According to PBEsol ΔSCF on r2SCAN+rVV10 geometries, a surface Pd atom (bonded to 9 Pd, and to N and Si of the adsorbate; 0.1 Å above the adsorbate-free surface's top heavy atom) beside reacted SiH(NMe2)3 (split into C6H18N3Si (on Pd) and H (on Pd)) on uncovered (111) face of palladium (surface concentration Γ = 0.95 nm⁻²) (remark: its lab check passed, but had no case like this; other products may be lower) has a Pd 3d5/2 core-level binding energy (CLBE, Fermi-level reference, aligned to one measured peak) of 335.50 eV and a Pd 3d5/2 chemical shift referenced to the substrate's own Pd 3d5/2 line of 0.41 eV.